Computed values

* sapphire (Al$_{2}$O$_{3}$), cadmium at the aluminum position (Cd$_{\mathrm{Al}}$), q = -1: GGA-PBEsol d_Cd–O (3 nearest O) 2.05 Å, Cd–O bond-stretching stiffness for each of the 3 O atoms closest to Cd 12.9 eV/Å², distance from Cd to each of its 4th through 6th closest O neighbors 2.33 Å, bond-stretching force constant k between Cd and its 4th through 6th closest O atoms 3.2 eV/Å²